bcc Fe (space group Im-3m), (111) surface, 6.5 Å film by GGA-PBEsol (remark: doubtful: it includes the strain energy of another functional's geometry) -> surface energy per unit area 3.14 J/m2 [experiment: Fe (δ, Im-3m): mean surface energy = 2.08 J/m² (polycrystal)]
N2 Nb1 Ta1(100) slab (space group Amm2), 13.3 Å thick layer by PET-OMat-S (machine-learned potential) -> surface energy per unit area 2.67 J/m2
Al5 As4 P1(010) slab (space group Cm), 6.0 Å thick layer by GGA-PBEsol -> mean NN distance 2.409 Å, slab thickness d between the centres of the outermost atoms 4.482 Å, minimum interatomic distance 2.330 Å
Co1 Ga2 (space group P4/mmm) by PET-OMat-S (machine-learned potential) -> enthalpy of formation -0.22 eV per atom
Hf1 N3 Zr2 (space group P-6m2), tungsten-for-hafnium substitution, dopant: W, 16.7% by GGA-PBEsol -> unit cell dimension a 3.132 Å, length of lattice vector c 16.29 Å, doped-site bond distance d_avg, averaged over the 6 nearest neighbours 2.207 Å, relative variation of the volume per atom -0.968 %
CdHgS2 (space group Cm) by HSE06@PBE -> calculated E_g 1.26 eV
Ge2 Hf1 S2 Zr1 (space group P4mm) by r²SCAN (remark: doubtful) -> electronic DOS in a window of about ±0.4 eV centered on the Fermi energy 0.178 states/eV per atom
ilmenite-type LiNbO3(10-11) slab (space group R-3), 13.0 Å thick layer by SevenNet-0+D3(BJ) (machine-learned potential) -> surface energy per unit area 0.97 J/m2
ilmenite-type MgTiO3 by HSEsol -> calculated minimum vertical band gap 5.295 eV [experiment: band gap = 3.7 eV (geikielite)]
Al1 As2 Ga1(11-20) slab (space group P3m1), 8.0 Å thick layer by HSE06@PBE -> calculated minimum vertical band gap 2.328 eV
HInO2 (space group Pmn21), (100) surface, 6.5 Å film by revPBE+D3(BJ) -> ionization energy 6.62 eV
Zn2SeTe (space group P3m1) by GGA-PBEsol -> mean atomic volume 25.1 Å^3/atom
As2 Ga1 In2 P1 (space group P3m1) by HSE -> calculated E_g 0.28 eV
Al1 In3 N4(11-20) slab (space group P3m1), 8.6 Å thick layer by GGA-PBE (remark: doubtful: it includes the strain energy of another functional's geometry) -> surface energy per unit area 1.18 J/m2
Li2 Nb1 O6 Ta1 (space group I4mm) by r²SCAN (remark: doubtful) -> electron effective mass 0.49 mₑ
As1 Br1 Pt1 (space group P3m1), ultrathin sheet, layer count 1 by GGA-PBE -> calculated E_g 1.62 eV
Sb2 Ti1(101) slab (space group I4/mcm), 4.3 Å thick layer by GGA-PBEsol -> surface energy per unit area 1.09 J/m2
Ni1 Pt1 Te2 (space group R3m), neutral missing nickel atom, 28 atoms per supercell, pure elements as reference by PBE+D3(BJ) -> ΔE_f 0.78 eV
Al5InSb6 (space group P31m) by LDA -> enthalpy of formation -0.12 eV per atom
Nb3MoN4 (space group Pmm2), Sb substituting for Nb (site 3 of 3), 16.7% Sb by r²SCAN -> electronic DOS in a window of about ±0.4 eV centered on the Fermi energy 0.321 states/eV per atom
O8 Ti3 Zr1 (space group Pm), gallium-for-titanium substitution (site 1 of 3), 1/6 substitution by GGA-PBEsol -> unit cell dimension a 6.137 Å, b-axis lattice constant 3.824 Å, length of lattice vector c 9.033 Å, doped-site bond distance d_avg, averaged over the 5 nearest neighbours 1.927 Å, relative variation of the volume per atom 0.786 %
Al1 N1, (11-20) slab, thickness of about 11 Å, with substitution of the outermost Al by Sc by GGA-PBE -> CBM depth below vacuum 1.74 eV
Al4 Ni3(110) slab (space group C2/m), 10.9 Å thick layer by GGA-PBEsol -> surface energy per unit area 1.72 J/m2
As2 Ga1 In4 Sb3 (space group Cm) by GGA-PBEsol -> bulk modulus B_0 48 GPa
As1 Nb1 O5 (space group P4/nmm) by HSE -> calculated largest spacing between adjacent energy levels near the Fermi level 5.035 eV, calculated HOMO-LUMO energy gap ΔE_HL 5.035 eV
Fe1 K1 S2 (space group C2/c), antimony-for-sulfur substitution, 1/16 substitution by GGA-PBE (remark: doubtful) -> total magnetization of the cell 0.001 μB, maximum local spin moment 2.768 μB
face-centered cubic Ti(110) slab, 18.6 Å thick layer by GGA-PBEsol -> surface energy per unit area 2.06 J/m2 [experiment: Ti (P63/mmc): mean surface energy = 1.7 J/m²]
Mg1 O2 Zn1 (space group Cmmm) by PBE+D3 -> enthalpy of formation -2.07 eV per atom
Hg3 S1 Se1 Te1(11-20) slab (space group P3m1), 4.5 Å thick layer by HSE -> calculated E_g 1.94 eV
Ge1 Sn1 Te2(010) slab (space group Cm), 6.4 Å thick layer by GGA-PBEsol -> CBM depth below vacuum 4.26 eV
Mo3 S1 Se3 Te4 W1 (space group Pm) by PET-OMAD-S (machine-learned potential) (remark: doubtful: it includes the strain energy of another functional's geometry) -> energy of mixing ΔE_mix (reference states: WMo3S5Se3 and WMo3Te5Se3, both in space group Pm) 4.849 meV atom⁻¹
Mg1 O1(110) slab, 7.5 Å thick layer by GGA-PBE -> ionization energy 4.62 eV [experiment: Mg1 O1 (Fm-3m): ionisation energy = 6.7 eV (MIES)]